{"formula": "diamond cubic Si", "sg": "Fd-3m", "case": "interstitial In, in the lowest form on its migration path", "xc": "DFT (PBEsol)", "remark": "a rival form or path lies close; the same calculation in r2SCAN missed its lab check", "lowest principal value of the elastic dipole (positive if it expands the crystal) (charge +1, Fermi level at the valence band top) [eV]": 8.7, "middle principal value of the elastic dipole (positive if it expands the crystal) (charge +1, Fermi level at the valence band top) [eV]": 8.7, "highest principal value of the elastic dipole (positive if it expands the crystal) (charge +1, Fermi level at the valence band top) [eV]": 16.8}
{"formula": "o-HfO2", "sg": "Pca21, orthorhombic", "case": "missing Hf atom, ground-state structure at each charge state q", "xc": "DFT (r2SCAN)", "remark": "not checked against measurements", "lowest principal value of the elastic dipole (positive if it expands the crystal) (charge -2, Fermi level at the valence band top) [eV]": -2.5, "middle principal value of the elastic dipole (positive if it expands the crystal) (charge -2, Fermi level at the valence band top) [eV]": 8.2, "highest principal value of the elastic dipole (positive if it expands the crystal) (charge -2, Fermi level at the valence band top) [eV]": 17.9}
{"formula": "wurtzite AlN", "sg": "P63mc", "case": "C on N's site next to Ge on Al's site, in its lowest form at each charge", "xc": "DD-r²SCAN", "remark": "not checked against measurements", "lowest principal value of the elastic dipole (positive if it expands the crystal) (charge -2, Fermi level at the valence band top) [eV]": 8.8, "middle principal value of the elastic dipole (positive if it expands the crystal) (charge -2, Fermi level at the valence band top) [eV]": 21.5, "highest principal value of the elastic dipole (positive if it expands the crystal) (charge -2, Fermi level at the valence band top) [eV]": 21.8}
{"formula": "wurtzite GaN", "case": "Ga-on-N antisite, ground-state structure at each charge state q", "xc": "hybrid DFT (HSE06)", "remark": "not checked against measurements", "lowest principal value of the elastic dipole (positive if it expands the crystal) (charge +1, Fermi level at the valence band top) [eV]": 21.6, "middle principal value of the elastic dipole (positive if it expands the crystal) (charge +1, Fermi level at the valence band top) [eV]": 22.9, "highest principal value of the elastic dipole (positive if it expands the crystal) (charge +1, Fermi level at the valence band top) [eV]": 22.9}
{"formula": "rocksalt MgO", "case": "complex of a substitutional F impurity at the O site and a substitutional N impurity at the O site, ground-state structure at each charge state q", "xc": "DD-r²SCAN", "remark": "the pair may not be bound; the supercell may bias an open shell's anisotropy; not checked against measurements", "lowest principal value of the elastic dipole (positive if it expands the crystal) (charge +2, Fermi level at the valence band top) [eV]": 5.5, "middle principal value of the elastic dipole (positive if it expands the crystal) (charge +2, Fermi level at the valence band top) [eV]": 9.5, "highest principal value of the elastic dipole (positive if it expands the crystal) (charge +2, Fermi level at the valence band top) [eV]": 10.7}
{"formula": "beta-Ga2O3", "sg": "C2/m, monoclinic", "case": "complex of a substitutional Ti impurity at the Ga site and an O interstitial, ground-state structure at each charge state q", "xc": "hybrid DFT (HSE06)", "remark": "the pair may not be bound; the supercell may bias an open shell's anisotropy; not checked against measurements", "lowest principal value of the elastic dipole (positive if it expands the crystal) (charge +2, Fermi level at the valence band top) [eV]": 7.7, "middle principal value of the elastic dipole (positive if it expands the crystal) (charge +2, Fermi level at the valence band top) [eV]": 12.1, "highest principal value of the elastic dipole (positive if it expands the crystal) (charge +2, Fermi level at the valence band top) [eV]": 12.6}
{"formula": "InGaZnO4", "sg": "P2/m, monoclinic", "case": "substitutional Rh impurity at the Ga site, ordered-cation model, ground-state structure for each q", "xc": "DFT (r2SCAN)", "remark": "not checked against measurements", "lowest principal value of the elastic dipole (positive if it expands the crystal) (charge +2, Fermi level at the valence band top) [eV]": 5.1, "middle principal value of the elastic dipole (positive if it expands the crystal) (charge +2, Fermi level at the valence band top) [eV]": 7.9, "highest principal value of the elastic dipole (positive if it expands the crystal) (charge +2, Fermi level at the valence band top) [eV]": 12.8}
{"formula": "diamond (C)", "case": "substitutional Ru, ground-state structure at each charge state q", "xc": "hybrid DFT (HSE06)", "lowest principal value of the elastic dipole (positive if it expands the crystal) (charge -1, Fermi level at the valence band top) [eV]": 34.3, "middle principal value of the elastic dipole (positive if it expands the crystal) (charge -1, Fermi level at the valence band top) [eV]": 34.3, "highest principal value of the elastic dipole (positive if it expands the crystal) (charge -1, Fermi level at the valence band top) [eV]": 42.7}
{"formula": "hcp Ru", "case": "Ag–vacancy pair, in the energetically most favorable arrangement on its migration route", "xc": "DFT (r2SCAN)", "remark": "a rival form or path lies close; the same calculation in PBEsol missed its lab check", "lowest principal value of the elastic dipole (positive if it expands the crystal) [eV]": -3.0, "middle principal value of the elastic dipole (positive if it expands the crystal) [eV]": -2.8, "highest principal value of the elastic dipole (positive if it expands the crystal) [eV]": 0.3}
{"formula": "β-Si3N4", "sg": "P63/m, hexagonal", "case": "Au interstitial, ground-state structure at each charge state q", "xc": "DFT (r2SCAN)", "remark": "the supercell may bias an open shell's anisotropy; not checked against measurements", "lowest principal value of the elastic dipole (positive if it expands the crystal) (charge 0) [eV]": 5.1, "middle principal value of the elastic dipole (positive if it expands the crystal) (charge 0) [eV]": 10.2, "highest principal value of the elastic dipole (positive if it expands the crystal) (charge 0) [eV]": 10.2}
{"formula": "alpha-Al2O3", "sg": "R-3c, rhombohedral", "case": "substitutional Cr impurity at the Al site, ground-state structure at each charge state q", "xc": "DD-r²SCAN", "remark": "the supercell may bias an open shell's anisotropy; not checked against measurements", "lowest principal value of the elastic dipole (positive if it expands the crystal) (charge -1, Fermi level at the valence band top) [eV]": 6.1, "middle principal value of the elastic dipole (positive if it expands the crystal) (charge -1, Fermi level at the valence band top) [eV]": 15.9, "highest principal value of the elastic dipole (positive if it expands the crystal) (charge -1, Fermi level at the valence band top) [eV]": 19.4}
{"formula": "bcc Nb", "case": "Zn–vacancy pair, in the energetically most favorable arrangement on its migration route", "xc": "DFT (PBEsol)", "remark": "this method missed its lab check", "lowest principal value of the elastic dipole (positive if it expands the crystal) [eV]": -14.5, "middle principal value of the elastic dipole (positive if it expands the crystal) [eV]": -14.5, "highest principal value of the elastic dipole (positive if it expands the crystal) [eV]": -11.3}